{"formula": "gaseous TiF4(CO)", "case": "name: carbonyltetrafluorotitanium", "xc": "ωB97M-V//ωB97X-D3(BJ)", "energy change of the anion on relaxation from the neutral geometry (anion consists of weakly bound fragments) [eV]": -1.00}